compound; system; theory; remark; vertical photoionisation energy for electron release from charge state -2 [eV]
monoclinic hafnia; nitrogen-vacancy pair (N(O)–V(O)), 4-fold Hf-coordinated O site (mean distance 2.20 Å) and 4-fold Hf-coordinated O site (mean distance 2.20 Å), total magnetic moment 0 μB for q = -1 and 1 μB for q = -2, metastable configuration for q = -2; HISS; "the pair isn't bound at some charges; such values missed their lab check"; 1.03